DFT results

We ran PBE on hcp Pb (remark: doubtful: it includes the strain energy of another functional's geometry) and found that its energy relative to fcc is 20.43 meV atom⁻¹.
We ran PBE on hexagonal close-packed Ca (relaxed from Cmcm) (remark: doubtful: it includes the strain energy of another functional's geometry) and found that its energy relative to fcc is 2.09 meV atom⁻¹.